hybrid DFT (HSE06) run on Si2CN4 (silicon carbodiimide nitride) (Aea2, orthorhombic), Er dopant on a C site (remark: this charge state isn't settled) finished: nearest-neighbour distance dNN of Er (neighbour: N), charge +3 = 2.31 Å, off-centre displacement of the Er atom at charge +3 = 2.28 Å, nearest-neighbour distance dNN of Er (neighbour: N), charge +2 = 2.19 Å, off-centre displacement of the Er atom at charge +2 = 2.45 Å, nearest-neighbour distance dNN of Er (neighbour: N), charge +1 = 2.15 Å, off-centre displacement of the Er atom at charge +1 = 2.34 Å